DFT results

## Zr₂IrAu (Amm2), 197Au Mössbauer effect
DFT (r2SCAN) results
gold quadrupole splitting Δ: 3.56 mm/s
gold electric field gradient (Vzz): 33.5 ×10²¹ V/m²
η of the EFG at Au: 0.15

## Ti₆PtAu (Pm3̄), 197Au Mössbauer effect
DFT (r2SCAN) results
gold quadrupole splitting Δ: 0.02 mm/s
gold electric field gradient (Vzz): 0.145 ×10²¹ V/m²
η of the EFG at Au: 0.00

## NbFeCoIr (Pmmm), 193Ir Mössbauer effect
DFT (r2SCAN) results
iridium quadrupole splitting Δ: -1.30 mm/s
iridium electric field gradient (Vzz): -8.22 ×10²¹ V/m²
η of the EFG at Ir: 0.41

## La₃Au₂In (P4/mmm), 197Au Mössbauer effect
DFT (r2SCAN) results
gold quadrupole splitting Δ: 0.19 mm/s
gold electric field gradient (Vzz): 1.83 ×10²¹ V/m²
η of the EFG at Au: 0.00

## Sr2IrPd3As4 (P-4m2), 193Ir Mössbauer spectrum
DFT (r2SCAN) results
iridium quadrupole splitting Δ: -0.85 mm/s
iridium electric field gradient (Vzz): -5.52 ×10²¹ V/m²
η of the EFG at Ir: 0.00

## AgAu₂Zn₅ (I4/mmm), 197Au Mössbauer effect
DFT (r2SCAN) results
gold quadrupole splitting Δ: -0.69 mm/s
gold electric field gradient (Vzz): -6.47 ×10²¹ V/m²
η of the EFG at Au: 0.00

## Hf₃Au₂In₃ (P6̄2m), 197Au Mössbauer effect
DFT (r2SCAN) results
gold quadrupole splitting Δ: 0.19 mm/s
gold electric field gradient (Vzz): 1.79 ×10²¹ V/m²
η of the EFG at Au: 0.00

## Sr₆Au₂NS (P2₁/c), 197Au Mössbauer effect
r²SCAN+rVV10 results
gold quadrupole splitting Δ: -1.66 mm/s
gold electric field gradient (Vzz): -14.3 ×10²¹ V/m²
η of the EFG at Au: 0.76

## SrY₂Ir₂ (I4/mmm), 193Ir Mössbauer effect
DFT (r2SCAN) results
iridium quadrupole splitting Δ: -1.89 mm/s
iridium electric field gradient (Vzz): -12.3 ×10²¹ V/m²
η of the EFG at Ir: 0.00

## RbTl₂AuO₂ (Pnnm), 197Au Mössbauer effect
r²SCAN+rVV10 results
gold quadrupole splitting Δ: -5.17 mm/s
gold electric field gradient (Vzz): -48.6 ×10²¹ V/m²
η of the EFG at Au: 0.15

## RhAu₂Zn₅ (I4/mmm), 197Au Mössbauer effect
DFT (r2SCAN) results
gold quadrupole splitting Δ: 0.88 mm/s
gold electric field gradient (Vzz): 8.29 ×10²¹ V/m²
η of the EFG at Au: 0.00

## Ac₄AuI₅ (C2/m), 197Au Mössbauer effect
r²SCAN+rVV10 results
gold quadrupole splitting Δ: 2.38 mm/s
gold electric field gradient (Vzz): 20.1 ×10²¹ V/m²
η of the EFG at Au: 0.86

## Ti₂NbIr (Ama2), 193Ir Mössbauer effect
DFT (r2SCAN) results
iridium quadrupole splitting Δ: 0.51 mm/s
iridium electric field gradient (Vzz): 2.92 ×10²¹ V/m²
η of the EFG at Ir: 0.93

## PdIrTe₄ (P2/m), 193Ir Mössbauer effect
r²SCAN+rVV10 results
iridium quadrupole splitting Δ: 1.48 mm/s
iridium electric field gradient (Vzz): 9.55 ×10²¹ V/m²
η of the EFG at Ir: 0.17

## La₃Au₃Bi₄ (I4̄3d), 197Au Mössbauer effect
r²SCAN+rVV10 results
gold quadrupole splitting Δ: -0.30 mm/s
gold electric field gradient (Vzz): -2.87 ×10²¹ V/m²
η of the EFG at Au: 0.00

## CuFeIrO₆ (C2/c), 193Ir Mössbauer effect
DFT (r2SCAN) results
iridium quadrupole splitting Δ: 2.27 mm/s
iridium electric field gradient (Vzz): 13.9 ×10²¹ V/m²
η of the EFG at Ir: 0.60